First-principles data

compound, symmetry, system, functional, remark, result, experiment
ordered Si0.5Ge0.5(11-20) slab, P3m1, "5.9 Å slab, dangling bonds saturated with H", HSE06@PBE, -, computed band-gap energy 2.11 eV, "Si0.5Ge0.5 (alloy, amorphous): optical gap 1.43 eV (film, hydrogenated a-Si,Ge:H, about 50 at.% Ge, magnetron sputtered, Tauc plot)"
WAlN2, P3m1, -, PBEsol, -, C13 163.1 GPa; C33 580.0 GPa; C44 70.45 GPa; Voigt-Reuss-Hill Poisson ratio ν_VRH 0.323; polycrystalline longitudinal elastic wave velocity vl 6.604 km/s; transverse sound velocity vt of the polycrystalline aggregate 3.380 km/s, -
Ge2Sb2S5, P-3m1, "ultrathin sheet, 2-layer slab", LDA, -, cleaving energy 0.19 J/m2, -
1T-nickel ditelluride, P-3m1, -, LDA, doubtful: it includes the strain energy of another functional's geometry, formation energy from the elements -0.28 eV/atom, formation enthalpy -21 kcal/mol (298 K)
C15b ZrCu5, -, "substitutional Ti impurity at the Zr site (TiZr), substituted fraction x = 1/4", PBEsol, -, density of states within about 0.4 eV of the Fermi energy 0.498 states/eV per atom, -
YMn2GeC, Cmcm, -, PET-OMat-S (machine-learned potential), -, wavenumber of the lowest-lying optical phonon at the Brillouin zone centre (negative if imaginary) 117.9 cm-1, -
ordered Sc0.5In0.5N, Pmm2, -, r2SCAN, -, cell parameter a 3.253 angstrom; unit-cell parameter b 4.607 angstrom; cell length c 9.683 angstrom, -
Pb2Ge5Si5, P3m1, "neutral Si vacancy (site 5 of 5), 36-atom cell, from the pure elements", r2SCAN, -, defect formation enthalpy ΔHf -0.28 eV, -
PtPdSi2, Pmc2_1, -, PET-OMat-S (machine-learned potential), -, mean atomic volume 15.2 Å^3/atom, -
Hg3Zn3STe5, P3m1, -, SevenNet-l3i5+D3(BJ) (machine-learned potential), -, C44 11.23 GPa; Voigt-Reuss-Hill Poisson ratio ν_VRH 0.372, -
NiCu2(1 1 0) slab, Fm-3m, d_slab = 7.5 Å, r2SCAN, -, work function 4.78 eV, -
zinc tungstate, P2/c, "substitutional In impurity at the Zn site (InZn), substituted fraction x = 1/4", PBEsol, -, cell parameter a 4.728 angstrom; unit-cell parameter b 5.745 angstrom; cell length c 4.986 angstrom; average bond length at the dopant site (6 nearest neighbors) 2.162 angstrom; per-atom volume change ΔV/V0 2.920 %, -
YCI, -, "substitutional Sc impurity at the Y site (ScY) in a sheet, substituted fraction x = 1/8", PBE, -, cell parameter a 3.885 angstrom; unit-cell parameter b 7.308 angstrom; out-of-plane distance between the outermost atoms 6.963 angstrom; average bond length at the dopant site (5 nearest neighbors) 2.514 angstrom; relative variation of the area per atom -0.811 %, -
W3SeS5, -, ultrathin sheet, HSEsol, doubtful: it includes the strain energy of another functional's geometry, E_mix (reference: WSe2 and WS2 sheets of the same type) 0.108 meV atom⁻¹, -
Ti5NbN6(1 0 0) slab, C2/m, d_slab = 6.4 Å, PBEsol, -, surface energy 1.51 J/m2, -
elemental silver(0001) slab, R-3m, d_slab = 7.3 Å, PBE, -, surface energy 0.77 J/m2, Ag (Fm-3m): mean surface energy 1.14 J/m² (crystal-vapour)